Computed values

optB88-vdW//rev-vdW-DF2 predicts that the reaction Rh(acac)(cod)* → Rh(cyclo[CCH2CH2CHCHCH2CH2CH])(acac)* + H* on Rh(211) precovered with 5.6 CH3 per nm² (1.78 nm² cell, acac: acetylacetonate, cod: 1,5-cyclooctadiene) (remark: the same calculation in rev-vdW-DF2 missed its lab check on clean surfaces' barriers; the clean surface was searched harder than the layer; it binds differently on the clean surface) has a ΔΔE_TS (covered − clean, each vs. gas phase) of 2.48 eV.
rev-vdW-DF2 gives the reaction MoF6* → MoF5* + F* on Si-terminated tetragonal MoSi2(112) precovered with 4.8 I per nm² (1.24 nm² cell) (remark: this method missed its lab check on clean surfaces' barriers; the surface itself rearranges; the layer rearranges into a higher form than its reference, and a lower one may exist; the clean surface's value is doubtful) a ΔΔE_TS (covered − clean, each vs. gas phase) of 1.35 eV.
r²SCAN+rVV10//rev-vdW-DF2 predicts that the dissociation of adsorbed HI into adsorbed H and I on Mo(110) with 3.6 preadsorbed PF$_3$ per nm² (1.12 nm² cell) (remark: the same calculation in rev-vdW-DF2 missed its lab check on clean surfaces' barriers; the clean surface was searched harder than the layer; the saddle is mainly another motion than the bond's breaking; the clean surface's value is doubtful) has a ΔΔE_TS (covered − clean, each vs. gas phase) of 0.01 eV.
RPBE//rev-vdW-DF2 gives the reaction Ti(N(CH3)2)2Cl2* → Ti(N(CH3)2)2Cl* + Cl* on Si-terminated C54-TiSi2(111) precovered with 13.9 H per nm² (1.36 nm² cell) (remark: the surface itself rearranges; may include a further rebuilding of the surface; it binds differently on the clean surface) a ΔΔE_TS (covered − clean, each vs. gas phase) of 0.71 eV.